Simulation summary

[r2SCAN+D3(BJ)-ATM] MnP-type palladium monogermanide(001) slab (No. 62), 9.3 Å thick film: electron work function = 4.64 eV
[MACE-MPA-0 (machine-learned potential)] Zr2InC MAX phase, Al incorporated on the In sublattice, substituted fraction x = 1/8: energy of substitution = 0.32 eV
[DFT-PBEsol] Mn2CoAu(110) slab (No. 123), 4.2 Å thick film (remark: not the ground state): calculated band gap = 0.00 eV
[BLYP] PtPdGe2(010) slab (No. 26), 12.3 Å thick film: DOS within ~0.2 eV of E_F = 0.464 states/eV per atom
[DFT (LDA)] GaAlPSb(11-20) slab (No. 160), 6.2 Å thick film: VBM depth below vacuum = 5.11 eV
[mBJ] LaPtSb (No. 216): calculated widest band gap in the vicinity of the Fermi level = 0.410 eV, calculated energy gap between occupied and unoccupied states = 0.410 eV
[PW91] Ge2Sn3SiN8 (No. 8) (remark: doubtful: it includes the strain energy of another functional's geometry): excess enthalpy over a mechanical mixture of R3m GeSi2N4 and R3m GeSn2N4 = 58.41 meV/atom
[MACE-MPA-0 (machine-learned potential)] Li8SiGeO8 (Amm2): enthalpy of formation = -2.29 eV/atom